With r2SCAN, we obtain for Sc₃HgO (space group Pm3̄m) a volume of 17.0 Å³/atom.
With r²SCAN+rVV10, we obtain for Sn5P12S5 (space group Pm) a volume of 22.8 Å³/atom.
With r2SCAN, we obtain for SnTa2MoSe3S3 (space group P63) a volume of 22.3 Å³/atom.
With r2SCAN, we obtain for TaOsP (space group Pnma) a volume of 14.2 Å³/atom.